DFT results

At the evGW0@r²SCAN level, monoclinic ordered In0.5Al0.5P0.5As0.5 [#8] shows a calculated smallest valence-to-conduction band gap at the same k-point of 2.039 eV. According to HSE06, orthorhombic YGaSe3 [#62] has a calculated smallest valence-to-conduction band gap at the same k-point of 1.411 eV. According to HSE06, monoclinic ordered Zn0.2Cd0.8Se0.4Te0.6 [#8] has a calculated smallest valence-to-conduction band gap at the same k-point of 1.244 eV. At the r²SCAN+D3(BJ) level, In3Al3P2As4 [P3m1] shows a calculated smallest valence-to-conduction band gap at the same k-point of 1.055 eV. According to LDA, RbK7O4 [Imm2] has a calculated smallest valence-to-conduction band gap at the same k-point of 0.499 eV. According to TASK, monoclinic monofluorosilane (SiH3F) [#14] (+1.5% shear strain between [001] and [010]) has a calculated smallest valence-to-conduction band gap at the same k-point of 8.753 eV. At the PBEsol level, dolomite-type Mg0.5Cd0.5CO3 (-4.5% uniaxial strain along [11-20]) shows a calculated smallest valence-to-conduction band gap at the same k-point of 4.563 eV. At the HISS level, orthorhombic MgIn2SnN4 [#25] shows a calculated smallest valence-to-conduction band gap at the same k-point of 2.036 eV. According to evGW0@r²SCAN, rhombohedral Ba2LaTaO6 [#148] (+1.5% uniaxial strain along [1-100]) has a calculated smallest valence-to-conduction band gap at the same k-point of 5.505 eV. At the LDA level, trigonal SiSb4Te7 [#164] shows a calculated smallest valence-to-conduction band gap at the same k-point of 0.207 eV. At the PBEsol level, tetragonal CaHfNb2O8 [#119] shows a calculated smallest valence-to-conduction band gap at the same k-point of 3.376 eV. According to HSE06, orthorhombic ordered Ga0.8Al0.2P0.4As0.6 [#44] has a calculated smallest valence-to-conduction band gap at the same k-point of 2.041 eV.